Calculated properties

| formula | space group | case | functional | result |
|---|---|---|---|---|
| Ni4Ge3Si | P21/m | (012) surface, no spin | r2SCAN meta-GGA | surface energy 1.4 J/m^2 |
| Sc$_2$HfN$_3$ | P$\bar{3}$m1, no. 164 | - | r2SCAN meta-GGA | surface energy for the energetically favored orientation and termination 1.52 J/m^2; Φ (lowest-energy face, lowest-energy termination) 2.02 eV |
| RhPt$_2$Bi$_4$(20$\bar{1}$) surface | C2/m, no. 12 | - | r2SCAN meta-GGA | energy of oxygen adsorption with the regularized-restored SCAN (r²SCAN) functional 1.782 eV; E$_{ads}$ of OOH (r2SCAN) 3.88 eV; difference in adsorption energy (O minus OOH) at the r2SCAN level -2.10 eV |
| NiCu2 | P-3m1 | (01-11) surface, no spin | DFT (PBEsol) | work function φ 5.1 eV |